Simulation summary

Ta2W2Ir (I4/mmm) by HSE06 hybrid DFT -> density of states N(E) averaged over approximately E_F ± 0.4 eV 0.578 states/eV per atom
Ca2Pt3InAl4 (P-4m2), In(i)[0] defect, periodic cell with 30 atoms by r2SCAN meta-GGA -> maximum host-atom displacement Δr_max 2.336 angstrom
HfPdSi (Pnma), (001) surface, 3.8 Å thick layer by r2SCAN meta-GGA -> average nearest-neighbor distance 2.464 angstrom, separation of the film's two opposite outermost atomic planes 2.163 angstrom, shortest interatomic distance 2.357 angstrom
NbRh2Cu (P4/mmm), B(i)[0] defect, periodic cell with 32 atoms by HSEsol -> density of states N(E) averaged over approximately E_F ± 0.4 eV 0.430 states/eV per atom
PtPd4Ni4 (I4/mmm) by r2SCAN meta-GGA -> density of states N(E) averaged over approximately E_F ± 0.4 eV 1.067 states/eV per atom, spin polarisation near the Fermi level -72.06 %, maximum site-projected spin moment 1.006 μB
AcCN2F (P21/m) by r²SCAN+SOC -> effective mass of electrons 0.92 m₀
Cs2CaCd2Te4 (C2/m), Cd(i)[0] defect, 36-atom simulation cell, with respect to the elemental phases by r2SCAN meta-GGA -> energy of formation 1.47 eV
strontium tin oxide (R-3c) by DD-PBE0 -> calculated largest energy gap near the Fermi level 4.242 eV, calculated HOMO-LUMO gap 4.242 eV; vs measured: SrSnO3 (perovskite, Pnma): optical gap = 4.06 eV
HfSn2SiO8 (Immm) by HSE03 -> effective mass of electrons 0.33 m₀
LaZrTaN3 (P21/m), V(La)[0] defect, periodic cell with 24 atoms by r²SCAN+SOC -> density of states N(E) averaged over approximately E_F ± 0.4 eV 0.325 states/eV per atom
In2GaPAs2 (Pm) by r2SCAN meta-GGA -> harmonic mean of the directional hole effective masses 0.092 m₀, G_VRH 35.46 GPa, VRH Young's modulus 90.08 GPa, formation energy referenced to the Pm phases of In3PAs2 and Ga3PAs2 22.20 meV per atom, Hill-averaged Poisson ratio 0.270, Vickers hardness (empirical model) 5.354 GPa
Ni2AgAl3 (P4/mmm), (110) surface, 10.2 Å film by mBEEF -> electron work function 4.81 eV
SrYBS4 (P21/m), V(S)[0] defect (site 2 of 3), 28-atom simulation cell, with respect to the elemental phases by r2SCAN meta-GGA -> energy of formation 4.02 eV
SrAu2SiSe4 (I222), (100) surface, 9.8 Å thick layer by DFT (PBEsol) -> E_vac − E_VBM 4.99 eV
HfTiCu3 (P4/nmm), (100) surface, 9.5 Å thick layer by HSE06 hybrid DFT -> electron work function 3.80 eV
HfMoCr4 (F-43m), neutral Mo vacancy, 24-atom cell, from the pure elements by r2SCAN meta-GGA -> energy of formation 4.44 eV
Mg2TiPd9 (P4/mmm), Ti(Pd)[0] defect (site 1 of 4), 48-atom simulation cell, with respect to the elemental phases by DFT (PBEsol) (remark: doubtful) -> energy of formation -0.70 eV
K2Li2ThS4 (C2/m), (010) surface, 6.2 Å thick layer by GAM (remark: doubtful: it includes the strain energy of another functional's geometry) -> surface formation energy 0.63 J m-2
Ba2Au6Ge3 (P-62m), (10-10) surface, 20.5 Å film by HSE06 hybrid DFT (remark: doubtful: it includes the strain energy of another functional's geometry) -> surface formation energy 0.49 J m-2
Pd3Ni7 (P-6m2), Zn(Ni) defect (site 4 of 4), x_Zn = 14.3% by PBEsol+DMFT -> long-time d-shell moment in the paramagnet (maximum over sites) 0.541 μB, largest instantaneous d-shell moment m_inst 1.061 μB
Ga2Al2BAs5 (Cm), Al(As)[0] defect (site 4 of 5), 30-atom simulation cell, with respect to the elemental phases by DFT (PBEsol) -> energy of formation 2.69 eV
RuRhCo (I4mm), V(Ru)[0] defect, 27-atom simulation cell, with respect to the elemental phases by DFT (PBEsol) -> energy of formation 2.20 eV
Ca2Mg3Ir (P63/mmc) by PET-OMat-S (machine-learned potential) -> compression modulus 44 GPa
HfTi2Sb, (001) slab, roughly 8 angstroms thick, using the ordered phase's crystallographic axes by r2SCAN meta-GGA -> calculated band-gap energy 0.00 eV
AuTlS2 (P4/mbm), (100) surface, 11.1 Å thick layer by r2SCAN meta-GGA -> surface formation energy 0.18 J m-2
CaRuRhAs2 (I-4m2), (100) surface, 4.1 Å thick layer by DFT-LDA -> electron work function 4.79 eV
Rb2PdP2 (Cmcm), (100) surface, 13.0 Å thick layer by DFT (PBEsol) -> calculated band-gap energy 0.34 eV
TaNbW4Mo2 (P-4m2) by DFT (PBEsol) -> compression modulus 281 GPa
CuPtBiS3 (P212121), (001) surface, 18.7 Å thick layer by r2SCAN meta-GGA -> surface formation energy 0.35 J m-2
HfTaN (P4/nmm) by r2SCAN meta-GGA -> density of states N(E) averaged over approximately E_F ± 0.2 eV 0.438 states/eV per atom
V5Sb4 (I4/m), (110) surface, 20.7 Å film by HSE06 hybrid DFT -> density of states N(E) averaged over approximately E_F ± 0.2 eV 0.460 states/eV per atom
Hf3TiS2Se6 (C2), sheet, 1 layer by r²SCAN+D3(BJ) -> calculated band-gap energy 0.61 eV